We ran hybrid DFT (HSE06) on Sn2AgRh2 (P4/mbm) and found that its calculated band gap is 0.00 eV.
When a slab cut parallel to the (10-10) plane of Cr2Ti (approx. thickness 8 Å, Fe instead of the outermost Cr) is calculated with optPBE-vdW, the calculated band gap is 0.00 eV.
In the lab, bulk Mn3B4 (Immm) shows a band gap of 0 eV (metallic, no gap). We ran HSE03 on Mn3B4 (100) (Immm) (7.3 Å thin film) and found that its calculated band gap is 0.00 eV.
We ran hybrid DFT (HSE06) on Al4N3P (Pm) and found that its calculated band gap is 1.54 eV.
When the (100) surface of TiRh5 (Cmmm) (3.8 Å film) is calculated with DFT (PBEsol), the calculated band gap is 0.00 eV.
When Ti2ScSb (010) (Cmcm) (9.8 Å thin film) is calculated with DFT (r2SCAN), the calculated band gap is 0.00 eV.
When bulk SnCu3 (phase not stated) is measured, the band gap is 0 eV (a metal, no gap). When SnCu3 (100) (I4/mmm) (7.7 Å thin film) is calculated with DFT (PBEsol), the calculated band gap is 0.00 eV.
We ran HISS on InAgY4 (110) (P4/mmm) (10.0 Å thin film) and found that its calculated band gap is 0.00 eV.
We ran hybrid DFT (HSE06) on AlCoMnTa (F-43m) and found that its calculated band gap is 1.48 eV.
We ran hybrid DFT (HSE06) on AlRu6Ti5 (001) (Immm) (19.3 Å thin film) and found that its calculated band gap is 0.00 eV.
When Ni2Co2RuFe3 (Fmm2) is calculated with HISS, the calculated band gap is 0.00 eV.
We ran hybrid DFT (HSE06) on the (100) surface of MgHg2Se3 (Imm2) (10.8 Å film) and found that its calculated band gap is 1.75 eV.
We ran hybrid DFT (HSE06) on InCoFeTi (F-43m) and found that its calculated band gap is 0.85 eV.
We ran SOGGA on a slab cut parallel to the (100) plane of AlPtCa (approx. thickness 7 Å, Si instead of the outermost Al) and found that its calculated band gap is 0.00 eV.
As measured, bulk CdO (Fm-3m) has an optical gap of 2.5 eV. We ran HISS on CdO (100) (I4/m) (9.0 Å thin film) and found that its calculated band gap is 2.14 eV.
When ordered Mg0.5Zn0.5Ag (110) (Fm-3m) (11.3 Å thin film) is calculated with hybrid DFT (HSE06), the calculated band gap is 0.00 eV.
We ran PBEsol+DMFT on Ni6CoHf2 (001) (C2/m) (5.9 Å thin film) and found that its calculated band gap is 0.00 eV.
Experimentally, SnCdSCl2 (orthorhombic) has a band gap of 2.87 eV. When SnCdSCl2 (Cmcm) is calculated with r2SCAN+rVV10, the calculated band gap is 2.80 eV.
We ran hybrid DFT (HSE06) on Hg6Cd3ZnS2Te8 (Cm) and found that its calculated band gap is 0.17 eV.
When the (10-10) surface of La3CoAl3Si2 (P-62m) (12.2 Å film) is calculated with DFT (PBEsol), the calculated band gap is 0.00 eV.
Measurements on GaSb (F-43m) find a band gap of 0.67 eV (direct). When GaSb (R-3m) is calculated with hybrid DFT (HSE06), the calculated band gap is 0.51 eV.
We ran revTPSS on SnGeSe2Te2 (P1) and found that its calculated band gap is 0.47 eV.
We ran hybrid DFT (HSE06) on the (010) surface of HfPt3Pd4 (Immm) (9.9 Å film) and found that its calculated band gap is 0.00 eV.
When Nb3TaY2Ge4 (C222) is calculated with DFT (PBEsol) (remark: doubtful: it relaxed to a cell whose proportions differ from the given one's by over 8%), the calculated band gap is 0.00 eV.